Computed values

Sr6Bi2SbP (P21/c) was studied in r2SCAN+rVV10, where its mean electron effective mass equals 0.17 m_e.